1. (001) marcasite-type RuSb2 surface, outermost layer RuSb2, subsurface RuSb2: r2SCAN meta-GGA surface energy 1.31 J/m2
2. CaGe [Cmcm], (110) surface, ending in Ca over Ge: r2SCAN meta-GGA outer atoms move out from slab middle (Ca) -0.18 Å
3. zinc-blende ZnSe [F-43m, #216], Be interstitial migration, +2 charge state: HSE06 hybrid DFT migration barrier (in all three dimensions) 1.09 eV
4. CuGa2O(SeO3)3 [Pmna, #53]: r2SCAN meta-GGA energy above hull 11 meV/atom, cohesive energy 4.04 eV/atom, density 4.71 g/cm³
5. GeSb2Se4 [R-3m, #166]: r2SCAN+rVV10 nearest neighbours (Sb–Se) 2.78 Å, nearest neighbours (Ge–Se) 2.81 Å
6. AgTe3 (silver telluride) [Im-3m, #229], (110) face, outermost layer 2 Te, subsurface AgTe: r2SCAN+rVV10 work function 4.99 eV
7. Hg2GeO4 [Fddd], (111) surface, ending in Hg over O: r2SCAN meta-GGA surface energy 0.63 J/m2
8. Ba2NdBiO6 [C2/m], (001) surface, ending in half a plane of Bi over 2 O, from the bulk band edges: r2SCAN meta-GGA (remark: 4f levels left out) ionization energy 4.53 eV
9. BiMoO4 (bismuth molybdenum oxide) [Cmcm, #63], (010) face, outermost layer a half-occupied layer of O, subsurface MoO: r2SCAN meta-GGA work function 5.64 eV
10. Mg3RhPd2 [P4/mmm], (100) surface, ending in half a plane of Mg over RhPd2: r2SCAN meta-GGA tensile surface stress averaged over directions 1.2 N/m
11. Rh-Bi compound RhBi2 [P-1, #2]: r2SCAN+rVV10 exfoliation energy 34.9 meV/Å², exfoliation energy 141 meV/atom, layer states at Fermi level 0.04 per eV per atom, layer band overlap 0.07 eV, layer work function 3.77 eV
12. Y2Se3 (yttrium selenide) [Fddd, #70], As substituting for Se, Wyck. 32h, x/a = 0.12, y/b = 0.37, z/c = 0.21: DD-RSH-CAM transition level above valence band (+3/+1) 0.53 eV, transition level below conduction band (+3/+1) 1.90 eV, transition level above valence band (+1/0) 0.86 eV, transition level below conduction band (+1/0) 1.56 eV, transition level above valence band (0/-1) 1.16 eV, transition level below conduction band (0/-1) 1.27 eV
13. DyFe2Ge2 [I4/mmm], (001) surface, ending in half a plane of Dy over Ge: r2SCAN meta-GGA work function 3.06 eV
14. hexagonal La2O3, La vacancy neighboring N substituting for O: r2SCAN meta-GGA metastable transition level above valence band (+3/+2) 0.61 eV, metastable transition level above valence band (-1/-2) 2.06 eV, metastable transition level above valence band (-2/-3) 1.72 eV
15. (0001) ordered Sr0.25Ca0.75Mg2 surface [R3m, #160], outermost layer Sr, subsurface Mg: r2SCAN meta-GGA work function 2.73 eV
16. InGeS3 [P-31m, #162], single Ge ↔ In site swap, charge: 0: r2SCAN+rVV10 energy to exchange two nearby atoms 2.15 eV
17. orthorhombic Y2W3O12, native Y interstitial: DD-RSH-CAM transition level above valence band (+3/+2) 4.77 eV, transition level below conduction band (+3/+2) 4.17 eV
18. InGaZnO4 (indium gallium zinc oxide) [P2/m, #10], N substituting for O neighboring N substituting for O, compositionally ordered alloy: HSE06 hybrid DFT (remark: N_O–N_O(+4) can rearrange into a lower defect; N_O–N_O(+4) may not be converged) net spin moment (charge +4) 0 μB
19. CdAs2 [I4122], As vacancy: r2SCAN+rVV10 with HSE06 band edges transition level above valence band (+1/0) 0.92 eV, transition level below conduction band (+1/0) 0.01 eV
20. Ba2Sr2Bi2O [I4/mmm], (001) surface, ending in Ba over Bi: r2SCAN+rVV10 surface energy 0.40 J/m2
21. 2H-WS2 [P63/mmc, #194], Ge substituting for S: r2SCAN+rVV10 with HSE06 band edges zero phonon line (hole capture at charge -2) 1.03 eV, relaxation energy (hole capture at charge -2) 0.11 eV, mean phonon energy (hole capture at charge -2) 22 meV, lower bound on the Huang Rhys factor (hole capture at charge -2) 5.1, classical barrier to nonradiative capture (hole capture at charge -2) 1.83 eV, emission peak if radiative (hole capture at charge -2) 0.92 eV
22. Ba-Ca-Au compound BaCaAu3 [Cmcm, #63], (131) face, outermost layer 2 Au, subsurface CaAu: r2SCAN meta-GGA surface energy 0.55 J/m2
23. (001) NiV2O6·4H2O surface [C2/c, #15], outermost layer H, subsurface O (out of VO2H2), O, VOH2 (out of VO2H2) and 2 O: r2SCAN+U surface energy 0.39 J/m2
24. LaOs2Si2 (lanthanum osmium silicide) [I4/mmm, #139], (101) face, outermost layer a half-occupied layer of La, subsurface Os: r2SCAN meta-GGA surface energy 2.35 J/m2